PBEsol run on Pb2ZrTiO6 (Pmm2), started as Pm finished: atomic volume = 13.6 Å^3/atom
PW91 run on ordered Hf0.5Zr0.5S0.75Se1.25 (P3m1), (0001) in-plane biaxial strain of +1% (remark: doubtful: the gap is so narrow that the bands may be inverted) finished: hole effective mass mh* harmonically averaged over directions = 0.261 mₑ
HSE06@PBE run on NbBiCa2O6 (Amm2), in the Pb2BiNbO6 lattice finished: calculated band gap = 2.55 eV
PBE run on BaCaSe2 (R-3m), at 6 GPa finished: atomic volume = 28.2 Å^3/atom
SevenNet-0 (machine-learned potential) run on MoCr2VN4 (Pmm2) finished: min. optical phonon freq. at Γ (imag. as negative) = 89.05 cm⁻¹
GW (G0W0@PBEsol) run on WO3 (Pm-3m) finished: calculated band gap = 1.15 eV; vs lab value: WO3 (P21/c): band gap 2.7 eV
LDA run on Hg3P2 (Pn-3m) (remark: without LO-TO splitting) finished: maximum zone-center phonon frequency (no LO-TO splitting) = 231 cm⁻¹
HSE06 run on MoVNbHfO8 (Pmmm) finished: net magnetic moment μ = 0.33 Bohr magnetons per atom
r²SCAN0 run on ordered Sc0.75Al0.25N (Cmmm) finished: calculated band gap = 2.31 eV
PET-OMAD-S (machine-learned potential) run on PbSi3 (P-4m2) (remark: without LO-TO splitting) finished: maximum zone-center phonon frequency (no LO-TO splitting) = 439 cm⁻¹
GW (G0W0@PBE) run on cubic CsPbBr3 (Pm-3m) finished: calculated smallest direct gap = 2.503 eV
PBEsol run on In2Pt8Te (P4/mmm), under biaxial strain of -4.5% in the (001) plane, other dimensions fixed finished: mean density of states in a window of roughly ±0.4 eV centred on EF = 0.356 states/eV per atom, strain energy per atom = 110.6 meV per atom, ⟨σ∥⟩ (tension positive) = -26.63 GPa